Simulation summary

Q: What does r2SCAN give for a neutral Al vacancy in AlTaO4 (space group C2/m) (Al-rich)?
A: The formation energy E_f is 13.51 eV.

Task: estimate the r2SCAN result for a (01-1) slab of BiMgO(AsO4) (space group P-1, triclinic) (terminated by O over O).
Answer: specific surface energy 0.83 J m⁻²